Dy2NiSi2 (space group C2/m, No. 12)
functional: DFT (r2SCAN)
bulk modulus: 106 GPa

Y3Zr2N4 (space group P-3m1, No. 164)
functional: DFT (r2SCAN)
largest atomic moment: 0.12 μB
magnetisation: 0.00 T
size of the spin polarisation at Fermi level: 0.00 %

BaZrN2 (space group P4/nmm, No. 129)
functional: PBEsol, with HSE06's band energies
acoustic phonons' share of the electrons' resistance, to the nearest 5%: 10 %
momentum relaxation time of electrons: 16 fs
electron mobility from full matrix elements, along the best axis: 140 cm²/(V s)
size of the Seebeck coefficient with 10¹⁸ electrons per cm³, by that model: 410 μV/K
electrons' density-of-states mass on HSE06's bands: 0.94 mₑ
electron mobility in the basal plane, where the crystal is tetragonal, trigonal or hexagonal: 140 cm²/(V s)

Ga2SbP (space group I-42d, No. 122), temperature: 300, bands: hse06, carriers: electrons, doping: 19
functional: perturbation theory (r2SCAN)
electronic permittivity, as AMSET was given it: 12.2

Nb2CuAl3 (space group P4_332, No. 212)
functional: DFT (r2SCAN)
ratio of the second-greatest to the greatest of the three principal plasma energies: 1
share of sunlight that a flat surface absorbs: 45 %
transmittance of daylight through a film 10 nm thick: 21 %
plasmonic quality −ε1/ε2 at 633 nm: 0.00
reflectance at 633 nm: 52 %
contrast of the reflectance between polarisations at 633 nm: 0 points

Mg2MnF6 (space group P4_2/mnm, No. 136)
functional: HSE06, on the structure from r2SCAN+U, of the electrons alone, at long wavelengths
birefringence: 0.020
refractive index: 1.427

Ca2MnIr3 (space group R-3m, No. 166)
functional: DFT (r2SCAN)
density: 11.05 g/cm³
energy above competing phases: -31 meV/atom
cohesive energy: 5.29 eV/atom
states at Fermi level: 0.75 per eV per atom

Mg2CdO3 (space group Immm, No. 71)
functional: r2SCAN0
electronic permittivity: 3.43
lowest optical vibration at Γ: 139 cm⁻¹
highest vibration at Γ, with the longitudinal shift: 675 cm⁻¹

MgCr4Se8 (space group F-43m, No. 216)
functional: DFT (r2SCAN)
depth of absorption at 30.4 nm by TDDFT: 161.3 nm
depth of absorption at 58.4 nm by TDDFT: 17.9 nm
reflectance at 30.4 nm by TDDFT: 0.12 %
reflectance at 58.4 nm by TDDFT: 8.5 %

hexagonal gadolinium indate
functional: HSE06, on the structure from r2SCAN, of the electrons alone, at long wavelengths
birefringence: 0.019
refractive index: 1.976

Hg3In4S (space group R-3m, No. 166), temperature: 300, grain: 20
functional: Boltzmann equation in r2SCAN+rVV10
mean width of the phonons, as a share of their frequency, at 300 K by the Boltzmann equation in r2SCAN: 13.90 %

MgFeAl6Si2O12(BO3)2 (space group Pmc2_1, No. 26)
functional: r2SCAN+U
largest atomic moment: 3.39 μB
magnetisation: 0.00 T
lead of parallel spins over the best other order: -1 meV per magnetic atom